DFT results

[HSE06] ordered Na0.5Li0.5PO3 [P1]: formation energy = -2.3 eV per atom
[PBE] CsInSe2 [C2]: formation energy = -0.9 eV per atom
[r²SCAN+rVV10] Na4SiSe4 [P-42_1c]: formation energy = -1.1 eV per atom
[r²SCAN] CaB6O10 [P1]: formation energy = -2.6 eV per atom